First-principles data

When near-interface oxygen vacancy in a-SiO2/a-InGaZnO4, structural model 2 (0.5 Å into the amorphous InGaZnO4 from interface 2, total charge +2, reaction: H in the O vacancy + H on a nearby anion → the vacancy + H2) is calculated with DFT-r2SCAN (remark: one path at one site in one model; an end point may not be fully relaxed; more than one step, with one saddle converged; not checked against measurements), the ΔE‡ (forward) is 2.18 eV and the reverse energy barrier is 2.31 eV.
We ran DFT-r2SCAN on a C DB with three Si nearest neighbours near the interface of SiO2/4H-SiC, polar faces (0.8 Å into the 4H-SiC from interface 2, the C face, (000-1), of 4H-SiC against SiO2, total charge 0, reaction: C-H + HF → C-F + H2) (remark: one path at one site in one model; not checked against measurements) and found that its ΔE‡ (forward) is 5.24 eV, its reverse energy barrier is 3.02 eV and its reaction energy, ΔE is 2.21 eV.
We ran DFT-HSE06 on a Si DB with three O nearest neighbours near the Si(001)/SiO2 interface (model #3) (3.6 Å into the amorphous SiO2 from interface 2, total charge 0, reaction: Si• + H2 → Si-H + H) (remark: one path at one site in one model; this method missed its lab check) and found that its ΔE‡ (forward) is 0.46 eV, its reverse energy barrier is 0.16 eV and its reaction energy, ΔE is 0.30 eV.
When a Si dangling bond (backed by three Si, a centre of the Pb family) near the interface of Si(001)/Si2N2O interface (0.8 Å into the Si from interface 1, total charge 0, reaction: Si• + H2 → Si-H + H) is calculated with DFT-r2SCAN (remark: one path at one site in one model; the released atom ends up bonded, not free; an end point may not be fully relaxed; more than one step, with one saddle converged; the path dips below its start; the same calculation in HSE06 missed its lab check), the ΔE‡ (forward) is 0.95 eV.
We ran DFT-HSE06 on a regular Hf-O bond near the interface of monoclinic HfO2(001) on amorphous SiO2 (0.3 Å into the monoclinic HfO2 from interface 1, total charge 0, reaction: Hf-O + NH3 → Hf-NH2 + H-O) (remark: one path at one site in one model; not checked against measurements) and found that its ΔE‡ (forward) is 2.22 eV, its reverse energy barrier is 0.81 eV and its reaction energy, ΔE is 1.41 eV.
When nitrogen vacancy near the Si3N4/Si(001) interface (2.1 Å into the amorphous Si3N4 from interface 1, total charge +1, reaction: among the atoms of the N vacancy + H2, a step that breaks Si-Si and H-H and forms Si-H and Si-H) is calculated with DFT-HSE06 (remark: one path at one site in one model; a more direct path may be much lower; not checked against measurements), the ΔE‡ (forward) is 1.15 eV and the reverse energy barrier is 2.38 eV.
When a silicon dangling bond with one germanium and two silicon neighbors close to the interface of nitrided SiO2 on Si0.75Ge0.25(110) coherently strained to silicon (0.6 Å into the Si0.75Ge0.25 from interface 1, total charge 0, reaction: Si• + H2 → Si-H + H) is calculated with HISS (remark: one path at one site in one model; the released atom ends up bonded, not free; an end point may not be fully relaxed; more than one step, with one saddle converged; the same calculation in HSE06 missed its lab check), the ΔE‡ (forward) is 1.03 eV.
When an N dangling bond (backed by three Al) near the interface of Al2O3 on Al0.25Ga0.75N(0001) (1.1 Å into the Al0.25Ga0.75N from interface 2, the N face, (000-1), of Al0.25Ga0.75N against Al2O3, total charge +1, reaction: among the atoms of N-H + H on an anion, a step that breaks N-H, Al-O and O-H and forms N-H and O-H) is calculated with DFT-r2SCAN (remark: one path at one site in one model; a more direct path may be much lower; not checked against measurements), the ΔE‡ (forward) is 1.98 eV and the reverse energy barrier is 1.05 eV.
We ran LC-ωPBE on three-coordinated Si defect (2 × Si, 1 × O neighbors) near the interface of Si(001) with Al2O3 (0.6 Å into the Si from interface 2, the lower (001) face of Si against Al2O3, total charge 0, reaction: Si• + H2 → Si-H + H) (remark: one path at one site in one model; the released atom ends up bonded, not free; the same calculation in HSE06 missed its lab check) and found that its ΔE‡ (forward) is 0.93 eV.
We ran HISS on an unsaturated bond on a Ga atom bonded to three N atoms, close to the interface of Si3N4 on the polar faces of GaN (0.6 Å into the GaN from interface 1, the Ga face, (0001), of GaN against Si3N4, total charge 0, reaction: Ga-H + H′2 → Ga-H′ + HH′) (remark: one path at one site in one model; the H2 is bound to the site; not checked against measurements) and found that its ΔE‡ (forward) is 0.72 eV, its reverse energy barrier is 0.10 eV and its reaction energy, ΔE is 0.62 eV.
We ran r2SCAN+rVV10 on an O vacancy near the interface of SiO2 on polar GaN surfaces (0.7 Å into the amorphous SiO2 from interface 1, the Ga face, (0001), of GaN against SiO2, total charge 0, reaction: the O vacancy + H2 → 2 H on its cations) (remark: one path at one site in one model; not checked against measurements) and found that its ΔE‡ (forward) is 0.34 eV, its reverse energy barrier is 1.66 eV and its reaction energy, ΔE is -1.32 eV.
When a Si_2O≡Si• defect near the interface of the Al-doped HfO2/SiO2/Si(001) stack (0.5 Å into the Si from interface 1, the upper (001) face of Si against SiO2, total charge 0, reaction: Si• + H2 → Si-H + H) is calculated with DFT-HSE06 (remark: one path at one site in one model; this method missed its lab check), the ΔE‡ (forward) is 0.92 eV, the reverse energy barrier is 0.04 eV and the reaction energy, ΔE is 0.88 eV.